* ordered W₀.₈Mo₀.₂ in C2/m, No. 12, (110) surface, slab thickness = 8.5 Å: r2SCAN meta-GGA density of states within about 0.2 eV of the Fermi level 0.710 states/eV per atom
* Sr₂MnO₄, (001)-oriented film, roughly 12 Å in thickness, outermost Sr sites occupied by Ba: GGA-PBE (remark: doubtful) density of states within about 0.2 eV of the Fermi level 0.079 states/eV per atom, spin polarisation near the Fermi level 99.93 %
* orthorhombic SRO, (001) surface, slab thickness = 8.3 Å: GGA-PBEsol density of states within about 0.2 eV of the Fermi level 0.858 states/eV per atom
* TiVCN in P4/mmm, No. 123: GGA-PBEsol density of states within about 0.2 eV of the Fermi level 0.504 states/eV per atom, mean Fermi velocity 4.930 10⁵ m/s
* NiAs-type SnCu, (10-10) surface, slab thickness = 10.6 Å: DFT-LDA density of states within about 0.2 eV of the Fermi level 0.468 states/eV per atom
* TiNbRu₂, (110)-oriented film, roughly 9 Å in thickness, outermost Ru sites occupied by Co: r2SCAN meta-GGA (remark: doubtful) density of states within about 0.2 eV of the Fermi level 0.785 states/eV per atom
* WMo in Cmmm: GGA-PBE density of states within about 0.2 eV of the Fermi level 0.539 states/eV per atom, mean Fermi velocity 7.543 10⁵ m/s
* InGaPSb in R3m, No. 160: GGA-PBE density of states within about 0.2 eV of the Fermi level 0.146 states/eV per atom
* WP2 in Cmc21, (010) surface, 5.6 Å film: AM05 density of states within about 0.2 eV of the Fermi level 0.306 states/eV per atom
* MgZrRuIn in P4mm, No. 99: GGA-PBE density of states within about 0.2 eV of the Fermi level 0.516 states/eV per atom, mean Fermi velocity 4.165 10⁵ m/s
* alpha-zirconium monosilicide in Pnma, No. 62, (100) surface, slab thickness = 3.5 Å: GGA-PBEsol density of states within about 0.2 eV of the Fermi level 0.915 states/eV per atom
* 1T-TiSe2 in P-3m1: DFT-LDA density of states within about 0.2 eV of the Fermi level 0.327 states/eV per atom, mean Fermi velocity 4.268 10⁵ m/s
* ordered NiGe₀.₅Si₀.₅ in Pmc2₁, No. 26, (010) surface, slab thickness = 5.7 Å: DFT-LDA density of states within about 0.2 eV of the Fermi level 0.639 states/eV per atom
* SnSi₂CGe₂ in Cm, No. 8, (010) surface, slab thickness = 5.5 Å: GGA-PBE density of states within about 0.2 eV of the Fermi level 0.331 states/eV per atom
* CoNi₃ in P6₃/mmc, No. 194, (0001) surface, slab thickness = 6.0 Å: GGA-PBEsol density of states within about 0.2 eV of the Fermi level 1.501 states/eV per atom, spin polarisation near the Fermi level -74.61 %, largest spin moment on one atom 1.860 μB
* ordered TiGa₀.₅Al₀.₅ in Pmmm, No. 47, (110) surface, slab thickness = 4.6 Å: GGA-PBE density of states within about 0.2 eV of the Fermi level 1.637 states/eV per atom